Calculated properties

Compound  Symmetry  Theory  Speed of sound (longitudinal, polycrystalline) [km/s]  Shear sound speed (polycrystalline) [km/s]  Elastic-constant Debye temperature TD [K]  measured
SrCaPd₂Ga₄Si₂  C2  PBEsol  4.718  2.484  313.3  -
Pd₃NiZn₂  Cmmm  PBEsol  4.777  2.087  296.2  -
Ca₃FeN₃  Cmcm  PBEsol  6.565  3.695  500.2  -
LiNbRhIn  F4̄3m  r2SCAN  5.377  2.887  383.2  -
LiNbCoAl  F4̄3m  r2SCAN  6.988  4.137  580.9  -
Ba₄Rh₂AgAuN₂  I4/mmm  HSE06  3.727  2.022  229.3  -
normal spinel magnesium aluminate  -  SG4  9.523  5.246  822.7  longitudinal speed of sound 9.794 km/s (spinel, single crystal, 298 K, natural spinel disordered by heat treatment, isotropic average from single-crystal elastic constants, resonant ultrasound), transverse speed of sound 5.49 km/s (spinel, 298 K, zero-pressure intercept of fit to high-pressure data, sideband fluorescence), Debye temperature 864 K (spinel, single crystal, 298 K, from elastic constants, natural, quenched, cation-disordered)
Pd₂P  Fm3̄m  PET-OMat-S (machine-learned potential)  4.623  1.656  223.8  -
MgIrCoAl  F-43m  PET-OMat-S (machine-learned potential)  5.366  3.022  420.4  -
Y₅ScP₂As₃Sb  Cm  PBEsol  5.321  3.112  359.5  -
K₂PdH₆  Fm3̄m  PBEsol  3.490  1.956  265.1  -
Al₃InPSb₃  Pm  PET-OMat-S (machine-learned potential)  4.499  2.517  271.1  -